Computed values

1. monoclinic Tl3LaY2Se6 in C2/m: r²SCAN+rVV10 nearest neighbours (Y–Se) 2.87 Å, nearest neighbours (La–Se) 2.98 Å, nearest neighbours (Tl–Se) 3.25 Å
2. Na4Cd3PuO8 in R-3m: r²SCAN nearest neighbours (Pu–O) 2.10 Å, nearest neighbours (Cd–O) 2.22 Å, nearest neighbours (Na–O) 2.35 Å